At the r2SCAN on rescaled PBEsol geometries level, an unsupported 0.73-nm-thick nanosheet with (110) faces, made of Co (cobalt) (Fm-3m, #225) (6 ML, T = 300 K, I ∥ [1-10]) (remark: not checked against measurements) shows a G_ball/W (ΔEF = -0.2 eV) of 13.0 G₀/nm, a G_ball/W (ΔEF = -0.1 eV) of 12.4 G₀/nm, a G_ball/W (ΔEF = +0.1 eV) of 12.7 G₀/nm and a G_ball/W (ΔEF = +0.2 eV) of 12.7 G₀/nm. At the HISS level, one added water molecule (whole or as two hydroxyls) in amorphous In-Zn oxide (In:Zn = 5:1) (at a site beside a void where it rests at charge 0 as two hydroxyls, with O bonded to In at 2.12 Å, In at 2.12 Å, In at 2.19 Å, and O bonded to Zn at 2.13 Å, Zn at 2.15 Å, In at 2.16 Å, Fermi level at the conduction band minimum, against water vapour) (remark: a learned potential made the glass; not checked against measurements, and a related check on crystals missed; without dispersion; one site in one model) shows a formation energy in charge state 0 of -1.74 eV. At the r2SCAN+rVV10 level, Ru/Rh(111) (single Ru adatom, 0.25 ML I) (remark: this method missed its lab check on metal adatoms; the adatom is metastable, as it's lower once it enters or rearranges the surface; functionals disagree on its spin; the slab's magnetism may be an artefact; the added element's arrangement is assumed) shows an E_ads (vs. isolated atom, negative = bound) of -4.595 eV. At the PBE0-D3(BJ)//ωB97X-D3(BJ) level, the gas-phase dissociative electron attachment e⁻ + CuCl(vtms) → Cu(vtms) + Cl⁻ (vtms: vinyltrimethylsilane) (remark: not checked against measurements) shows a thermochemical threshold at 0 K of 1.58 eV. At the HSE06 hybrid DFT level, Li2AuIn (F-43m) (r2SCAN structure) shows a ρ₀λ product (constant mean free path approximation) of 9.75 ×10⁻¹⁶ Ω m². According to HSE06 on r2SCAN geometries, a Zn atom (bonded to 4 O at 1.87 to 2.05 Å) in a-InGaZnO4 at a low density of 4.75 g/cm³ (defect-free, melt-quenched sample 5) (remark: such values missed their lab check; a learned potential made the glass) has a ⁶⁷Zn quadrupolar coupling constant C_Q of 27.5 MHz. According to r2SCAN meta-GGA, an In atom (neighbours O at 2.06, 2.12, 2.13, 2.17 and 2.51 Å; nearest metal In at 3.12 Å; 2.24 Å from the defect) at an O vacancy (charge +2; the missing O was bonded to 4 In; nearest metals In at 2.2 Å, In at 2.5 Å, In at 2.6 Å, In at 2.6 Å and In at 3.7 Å) in amorphous oxide with a metal composition of In:Ga:Zn = 10:1:1 (remark: such values missed their lab check, which had only other elements; a learned potential made the glass) has a ¹¹⁵In quadrupole coupling C_Q (eQV_zz/h) of 199 MHz and an EFG asymmetry parameter η of 0.49. At the ωB97X-D3(BJ) level, the gas-phase reaction between MoOCl4 and BH3 yielding the addition product MoH(BH2O)Cl4 shows a ΔSTS (298 K, 1 bar, singlet, step 1 of 2, vs. separated reactants) of -133.5 J/(mol K) and a ΔZPVE (TS minus isolated reactants, singlet PES, step 1 of 2) of 9.7 kJ/mol. According to harmonic transition-state theory on RPBE//rev-vdW-DF2, AlH3(N(CH3)3)* → AlH2(N(CH3)3)* + H* on Al/Ni-terminated NiAl(110) has a log₁₀ of the forward rate constant kf (s⁻¹) at 200 °C of 12.4, a log₁₀ of the forward rate constant kf (s⁻¹) at 300 °C of 12.5, a log₁₀ of the forward rate constant kf (s⁻¹) at 400 °C of 12.6, a log10 kb (s⁻¹ per site, unit coverages) at 300 °C of 11.4 and a log10 of the reaction probability per gas-surface collision at 300 °C of 0.0. According to HSE06+D3(BJ)//r2SCAN+rVV10, a 6-atom molybdenum nucleus on the clean AlN(10-10) surface (not reacted with the substrate) (remark: the same calculation in r2SCAN+rVV10 missed its lab check; a larger cell may hold a lower, longer shape; the program warned about an electronic state; the flat form isn't level) has an energy of the heaped or upright form less the flat-lying form of 1.01 eV. At the rev-vdW-DF2//r2SCAN+rVV10 level, tricarbonyl(cycloheptatriene)molybdenum adsorbed on a full inhibitor layer of trimethoxy(propyl)silane (bound by Si(nPr)(OMe)3 → SiC5H13O2* + CH2O* + ½ H2; 2.0 per nm²) on clean Mo(110) surface (in-plane cell area 1.54 nm²) (remark: not checked against measurements; it binds more strongly between the inhibitors) shows a molecular ΔE_ads (negative for binding) of -0.66 eV. At the r2SCAN+rVV10 level, Cd-doped SrTiO3 perovskite (1 Cd replacing Sr per 8 f.u.) (stress-free, space group C2, pseudocubic axes a ≤ b ≤ c) (remark: not checked against measurements; functionals disagree on whether it's polar; the cell is polar, so this may be a frozen ferroelectric's response; omits the quantum motion that keeps real SrTiO3 non-polar; includes local shifts around the defects) shows a P_ion (formal charges) of 9.6 μC cm⁻². According to HSE06-D3(BJ)//r2SCAN+rVV10, the reaction O-H* + MoO2Cl2 → O-MoO2Cl* + HCl at a full inhibitor layer of acetylacetone (enol) (bound by Hacac + OH* → C5H7O2* + H2O; 3.3 per nm²), less one molecule per cell, on amorphous HfO2 with 6.7 OH/nm² (in-plane cell area 1.19 nm²) (remark: not checked against measurements; one patch of a glass that a learned potential made) has an energy of the separated products relative to the separated reactants of -0.55 eV. According to optB86b-vdW, a bilayer of WSSe (S-W-Se from the bottom) on WSSe (Se-W-S from the bottom) in AbA BcB stacking (sites lettered from the bottom, anions in capitals) (remark: not checked against measurements; sensitive to the choice of valence shells) has an interlayer spacing d (between the facing atomic planes) of 3.030 Å. At the transition-state theory on r2SCAN+rVV10 level, the reaction [C6H5N]H* + Hf(NMe2)4 → [C6H5N]Hf(NMe2)3* + HNMe2 (Hf(NMe2)4 = tetrakis(dimethylamido)hafnium) at a full inhibitor layer of aniline (bound by aniline + OH* → C6H6N* + H2O; 2.7 per nm²), less one molecule per cell, on amorphous TiO2 with 4.1 OH/nm² (1.46 nm² supercell, gas pressure 10 Pa) (remark: not checked against measurements; one patch of a glass that a learned potential made; with estimated vibrations) shows a log10(ν / s⁻¹) of the reaction out of the adsorbed state at 250 °C of 13.1 and a log k (base 10, k in s⁻¹) for the surface reaction from the adsorbed state at 250 °C of -3.2. According to DFT-LDA, wurtzite-type Al0.67Sc0.33N with indium substituted on 16.7% of the cation sites (unstressed, disorder represented by a single Al24Sc16In8N48 quasirandom cell) has a stiffened longitudinal acoustic velocity along c of 7.56 km s⁻¹. According to r2SCAN meta-GGA, Zn on Si's site in zinc-blende SiGe (F-43m) (an ordered alloy, in its lowest form at each charge) (remark: not checked against measurements) has a relaxation volume ΔV_rel of the 0 charge state of 2.8 Å3, a formation energy sensitivity to equibiaxial tensile strain in the (001) plane for the defect with charge 0, ∂E_form/∂ε of -19 meV/%, a dE_f/dε for uniaxial stress ∥ [110] (ε > 0 in tension, q = 0, min. over orientations) of -35 meV/% and a strain derivative of the defect formation energy for uniaxial stress along [110] (tensile strain positive), charge state 0, maximum over defect orientations of 17 meV/%. According to HISS, an interstitial O2 molecule in amorphous In-Ga-Zn oxide (In:Ga:Zn = 1:3:2) (at a site beside a void where it rests at charge 0 as a triplet O2 molecule, with O bonded to no metal, and O bonded to no metal, Fermi level at the conduction band minimum, against O2 gas) (remark: a learned potential made the glass; not checked against measurements, and a related check on crystals missed; without dispersion; one site in one model) has a formation energy in charge state 0 of 0.75 eV, a formation energy in charge state -1 of 0.00 eV and a formation energy in charge state -2 of -0.81 eV. At the HSE06 ΔSCF level, a Hf atom (bonded to 5 O at 1.94 to 2.24 Å and 1 Si at 2.86 Å; 2.0 Å from the defect's centre; 1.2 Å into the amorphous HfO2 from the interface) at an O vacancy (charge 0; 0.3 Å into the amorphous HfO2 from the interface) in a stack of amorphous HfO2/amorphous SiO2 heterostructure (remark: atoms' shifts narrowly missed their lab check; one small model of the interface; the frozen core made Hf's shifts 21% too large in test molecules) shows a Hf 4f chemical shift relative to the same atom in the absence of the defect of -0.16 eV. According to LAK on r2SCAN geometries, a Zn atom (bonded to 4 O; 3.62 Å from the defect) at an O vacancy (charge +2; the missing O was bonded to 1 Ga and 2 Zn; nearest metals Zn at 2.4 Å, Zn at 2.5 Å, Ga at 3.0 Å, Zn at 3.6 Å and Zn at 3.6 Å) in amorphous oxide with a metal composition of In:Ga:Zn = 1:1:2 (remark: such values missed their lab check; a learned potential made the glass) has a ⁶⁷Zn quadrupolar coupling constant C_Q of 14.2 MHz. At the r2SCAN+rVV10 with HSE06 band edges level, oxygen at an interstitial site in 3R-indium monoselenide (dopant-favourable growth limit, μ_O − μ_O(elemental) = -2.8 eV) (remark: a lower state may be missing; not checked against measurements) shows a defect formation energy at the valence band maximum (q = 0) of 0.97 eV, a defect formation energy at the valence band maximum (q = -2) of 3.52 eV and a formation energy for EF in the middle of the band gap of 0.97 eV. At the rev-vdW-DF2 level, the transition state for diffusion of N into the Si-terminated hexagonal MoSi2(10-11) surface (1.4 N atoms/nm², between its most stable site on the surface and that up to 2.15 Å deep) shows a lower of the two N vibrational frequencies perpendicular to the path (host atoms fixed) of 416 cm-1 and a frozen-host vibration frequency of the nitrogen atom for the harder of its two modes transverse to the path of 601 cm-1. According to DFT (PBEsol), O on N's site in a stack of amorphous HfO2 between TiN(001) electrodes with 5.2 more O per nm² (electrode termination layer at interface 1, bonded to 1 Hf and 5 Ti atoms, sheet density 8.6×10¹³/cm²) (remark: one site in one model; only its sign was checked against measurements) has a Δφbn (positive if EWF rises) of -0.08 eV. According to transition-state theory on r2SCAN+rVV10, the reaction Ru(tmm)(CO)3 → Ru(tmm)(CO)2* + CO* (Ru(tmm)(CO)3 = tricarbonyl(trimethylenemethane)ruthenium) at a full inhibitor layer of butylamine (bound by BuNH2 → C4H10N* + ½ H2; 6.1 per nm²), less one molecule per cell, on clean Cu(111) surface (1.48 nm² supercell, gas pressure 10 Pa) (remark: not checked against measurements; an unconfirmed saddle; the product can fall back, so it assumes a further step that takes 1 s; with estimated vibrations) has a log10(r_net / s⁻¹) per site at 150 °C, competing reactions neglected of -36.3, a log10(r_net / s⁻¹) per site at 250 °C, competing reactions neglected of -31.9 and a log10(r_net / s⁻¹) per site at 350 °C, competing reactions neglected of -28.9.